AuSbS2 in P-1
functional: r2SCAN+SOC
remark: doubtful
average electron effective mass: 0.39 mₑ

ZrMoN2 in P31m, (10-10) surface, 6.0 Å film
functional: r2SCAN
work function Φ: 3.40 eV

La2PbI2 in P-3m1, sheet, 2 layers
functional: rVV10
valence band maximum below the vacuum level: 4.45 eV

intermetallic Ag2La4HgSn in Pmmm, cadmium on the silver site (CdAg) (site 2 of 2), 25% Cd
functional: AM05
remark: doubtful: it relaxed to a cell whose proportions differ from the given one's by over 8%
mean density of states in a window of roughly ±0.4 eV centred on EF: 0.961 states/eV per atom

calcium copper arsenide (CaCuAs) in P-6m2, neutral calcium vacancy (VCa), 24-atom cell
functional: r2SCAN
mean density of states in a window of roughly ±0.4 eV centred on EF: 0.252 states/eV per atom

magnesium silver indium telluride (Mg2AgInTe4) in I-42m, silicon on the indium site (SiIn), 1 in 4
functional: OFR2
calculated widest gap in the density of states around EF: 0.938 eV
calculated electronic gap between occupied and empty levels: 0.000 eV

intermetallic Fe6Mn2Co in R-3
functional: MS0
magnetic moment: 1.88 μB/atom

thallium copper sulfide (TlCuS) in P4/nmm, 2D slab, 1 layer
functional: evGW0@r2SCAN
calculated lowest direct bandgap: 1.523 eV

CoNiPt2Se8 in P1
functional: PET-OMat-S (machine-learned potential)
remark: doubtful: it includes the strain energy of another functional's geometry
CoPtSe4–NiPtSe4 mixing energy (P1 endmembers as reference): -4.104 meV per atom

copper iridium sulfide (CuIrS2) in R-3m, (11-20) facet, 7.1 Å film
functional: HSE06
calculated band-gap energy: 1.11 eV

Ga3NPAs in P3m1, neutral phosphorus vacancy (VP) (site 1 of 2), 48-atom cell, from the pure elements
functional: MS-B86bl
remark: doubtful: it includes the strain energy of another functional's geometry
defect formation energy: 2.74 eV

Ru6NiAl7 in R-3, Hg substituting for Al (next to 2 Ni and 6 Ru), 1 in 14
functional: r2SCAN
remark: doubtful
substitutional energy: 3.38 eV

D022 tantalum trialuminide, palladium on the tantalum site (PdTa), 1 in 9
functional: r2SCAN
substitutional energy: 0.44 eV

intermetallic WRh in P4/mmm, (101) facet, 6.7 Å film
functional: PBEsol
specific surface energy: 2.94 J/m2

scandium hafnium titanium oxide (Sc4HfTiO10) in Amm2
functional: r2SCAN
harmonic average of the effective mass of holes over crystal directions: 1.511 mₑ
Sc2TiO5–Sc2HfO5 mixing energy (Cmcm endmembers as reference): 1.812 meV per atom

copper iron antimonide (CuFeSb) in R-3m, palladium on the copper site (PdCu) (6-fold site), 1 in 8
functional: PBEsol
cell length a: 4.077 Å
lattice parameter c: 19.75 Å
average of the 6 shortest interatomic distances from the doping site: 2.551 Å
volume change per atom: 1.467 %